1. single Ti adatom at a close-packed step on vicinal Al(100): r2SCAN+rVV10 (remark: this method missed its lab check on metal adatoms; one such structure, met by chance) adsorption energy from the free atom, once it has entered or rearranged the surface -4.933 eV
2. single Re atom adsorbed on monolayer MoTe₂: r2SCAN+rVV10 (remark: this method missed its lab check on metal adatoms; one such structure, met by chance) adsorption energy from the free atom, once it has entered or rearranged the surface -4.787 eV
3. isolated Ta adatom on strained Cu(110) (in-plane εxx = εyy = −1.5%): r2SCAN+rVV10 (remark: this method missed its lab check on metal adatoms; one such structure, met by chance) adsorption energy from the free atom, once it has entered or rearranged the surface -6.033 eV